## an extra Mo atom in amorphous GeS2, mean over cells' lowest sites
DD-PBE0 on r²SCAN geometries results
remark: not checked against measurements; a learned potential made the glass; the guest binds to a flaw of the glass in some cells
(+/0) CTL above the VBM: 1.08 eV

## CdS in P63mc, wurtzite structure, in tension along [10-10], other stresses relaxed
RPBE results
remark: the same calculation in r2SCAN missed its lab check
ideal tensile strength σ_ideal at the first Cauchy stress maximum: 6.41 GPa

## m-ZrO2, Si–Nb defect pair (Si_Zr–Nb_Zr), in its lowest form at each charge
DFT-r2SCAN results
remark: not checked against measurements
relaxation volume of the defect with charge 0: 0.4 Å^3

## Ni3Al in Pm-3m, I trapped at a vacancy of Ni
PBEsol on rescaled r²SCAN geometries results
remark: not checked against measurements; run without spin, though r2SCAN would give the crystal moments; the lowest interstitial has a host atom off its site, which may take a high barrier to reach; in the undisturbed crystal it would dissolve less, bind to vacancies much more strongly and perhaps move faster; the small cell strains the interstitial, raising its energy
log10 of the vacancy-to-host-atom ratio at which half of the iodine is trapped at 100 °C: -69.0
log10 of the vacancy-to-host-atom ratio at which half of the iodine is trapped at 400 °C: -37.9
log10 of the vacancy-to-host-atom ratio at which half of the iodine is trapped at 800 °C: -23.4

## gas-phase dissociation YCl2(OSiMe3) → YCl(OSiMe3) + Cl
CCSD(T)//ωB97X-D3(BJ) results
remark: not checked against measurements
BDE at 0 K: 5.30 eV

## shorted capacitor of polar (Pca21) Hf0.5Zr0.5O2 (001) on Ti-ended TiN(111) and under Ir(111), 8 cation planes thick, ordered alloy, rock-salt TiN and fcc Ir strained to fit the film, abrupt single-domain model, polarization counted from cubic fluorite, at the top electrode
RPBE on r²SCAN+rVV10 geometries results
remark: the same calculation in r2SCAN+rVV10 missed its lab check; the top electrode is strained by up to 6.9%; includes any change in the interface's bonding
n-type SBH difference between polarization states (away from minus toward the electrode): -0.81 eV

## ferroelectric o-phase (Pca21) ZrO2 (001) layer between two grounded Mo (110) contacts, 8 cation planes thick, bcc Mo strained to fit the film, abrupt single-domain model, polarization counted from cubic fluorite, with 1/2 O removed and 1/2 N added for each outermost cation at its top interface, polarized away from the top interface
PBEsol with a finer k-mesh on r²SCAN+rVV10 geometries results
remark: the same calculation in HSE06 missed its lab check
φ_Bn at the interface where P points from the electrode into the film: 1.06 eV
electron SBH at the interface on the head side of the polarization vector: 1.16 eV
hole SBH at the interface on the tail side of the polarization vector: 2.78 eV
depth of the valence-band maximum below the electrode Fermi level (P toward the interface): 2.67 eV

## the reaction MoCl4* → MoCl3* + Cl* on Si-terminated Mo3Si(110) precovered with 14.8 H per nm², 1.35 nm² cell
RPBE//rev-vdW-DF2 results
remark: the saddle has no imaginary mode on a rigid slab; the layer rearranges into a higher form than its reference, and a lower one may exist
energy of the activated complex relative to the reactant in the gas phase: -0.56 eV
TS energy shift, covered minus clean surface, gas-referenced: 0.70 eV

## pair of (001) TiN electrodes separated by amorphous HfO2 and amorphous SiO2 (stack enriched in O by 1.7 atoms/nm²), Hf atom (bonded to 4 O at 1.95 to 2.06 Å and 1 Cl at 2.35 Å; bonded to the added Cl; 3.5 Å into the amorphous HfO2 from the electrode's outer plane) at Cl on O's site (2.4 Å into the amorphous HfO2 from the electrode's outer plane) in a stack
r²SCAN ΔSCF results
remark: atoms' shifts narrowly missed their lab check; one small model of the interface; the stack has a lower, rebuilt form; includes a wider rearrangement of the stack; a final state screened by an electron from the metal, up to 1 eV under the poorly screened one; the oxide's binding energies are probably too high
shift in Hf 4f core-electron binding energy (CEBE) on going from HfF4 gas (vacuum-level zero) to the solid (Fermi-level zero): -8.48 eV

## wurtzite GaN with Mg on 8.33% of the cation sites and Zr on 8.33% of the cation sites, (0001) film at 0% biaxial strain, one quasi-random Ga40Mg4Zr4N48 cell, uniform polarization reversal through the layered hexagonal structure
DFT (LDA) results
remark: the same calculation in r2SCAN+rVV10 missed its lab check; real films switch at far lower fields
intrinsic E_c from the steepest slope of the path (forward): 35.2 MV/cm
backward intrinsic coercive field (maximum-slope estimate from the switching path): 35.1 MV/cm

## 4H-SiC, C–S defect pair (C_i–S_C), on the hexagonal site of C, net spin 0 μB at charge +2 and 1 μB at charge +1
DFT-r2SCAN results
remark: it has rearranged away from the named sites; the pair isn't bound at some charges
configuration coordinate displacement ΔQ for the +2/+1 transition: 3.48 amu^½ Å
largest shift in atomic position between the relaxed +2 and +1 charge states: 0.42 Å

## HfO2:Y,H (P21/c monoclinic) with 3.12% cation-site Y and 1.56% anion-site H, stress-free, one quasi-random Hf31YO63H cell
r²SCAN+rVV10 results
remark: not checked against measurements
smallest pseudocubic lattice constant: 5.102 Å
second-longest pseudocubic lattice parameter: 5.184 Å
longest pseudocubic lattice parameter: 5.273 Å

## Si2N2O on Si(001), O atom (bonded to 2 Si at 1.65 to 1.66 Å with an angle of 131°; 0.7 Å from the defect's centre; 3.3 Å into the amorphous Si2N2O from the interface) at an N vacancy (charge 0; spin moment 1 μB; 2.7 Å into the amorphous Si2N2O from the interface) in a stack
r²SCAN ΔSCF on HSE06 geometries results
remark: atoms' shifts narrowly missed their lab check; one small model of the interface; the mean of any spin-split line; atoms move off their sites
O 1s CLS vs. mean BE inside defect-free a-Si2N2O: 0.03 eV

## amorphous In-Zn-O with In:Zn = 1:3, O atom (bonded to 2 In and 2 Zn; 3.65 Å from the defect) at an O vacancy with one H 3.7 Å away (charge -1; as H on metal; the missing O was bonded to 4 Zn; the metals nearest to the vacant site are Zn at 1.3 Å, Zn at 1.7 Å, Zn at 1.7 Å, Zn at 2.8 Å and In at 3.3 Å)
LAK on r²SCAN geometries results
remark: such values missed their lab check; a learned potential made the glass; it may ionize in a larger cell; metals trap two of the electrons, and in HSE06 such forms are almost never as stable as charge +1; includes a lasting rearrangement of the glass
¹⁷O C_Q: -1.60 MHz

## vapour-phase ligand metathesis Pt(CH3)2(1,5-C8H12) + AlH(CH3)2 → PtH(CH3)(1,5-C8H12) + Al(CH3)3, cod: 1,5-cyclooctadiene
r²SCAN-D4//ωB97X-D3(BJ) results
remark: not checked against measurements
Δ_rH(298 K): -39.9 kJ mol⁻¹

## a 6-atom Sb cluster on Rh(111), lowest flat-lying form
DFT-PBEsol results
minimum intra-cluster Sb-Sb bond length: 3.07 Å
shortest distance to a surface Rh atom: 2.49 Å
overall charge state of the cluster from Bader charge analysis: 2.27 e
m_s of the cluster (Hirshfeld, net): 0.0 μB
adhesion energy relative to the free cluster frozen in its supported geometry (positive = bound): 20.80 eV